Computed values

DFT (r2SCAN) gives tetragonal AsCo15Ge16Mg16 (I-42m, tetragonal) a magnetic moment per atom of 0.00 Bohr magnetons per atom.
DFT (r2SCAN) gives cubic CaPd3V4O12 (calcium palladium vanadium oxide) (Im-3, cubic) a magnetic moment per atom of 0.20 Bohr magnetons per atom.
DFT (r2SCAN) predicts that monoclinic Bi8V7MoO32 (bismuth vanadium molybdenum oxide) (C2, monoclinic) has a magnetic moment per atom of 0.00 Bohr magnetons per atom.
DFT (r2SCAN) gives tetragonal BaPr2PdO5 (barium praseodymium palladium oxide) (P4/mbm, tetragonal) (remark: 4f moments left out) a magnetic moment per atom of 0.00 Bohr magnetons per atom.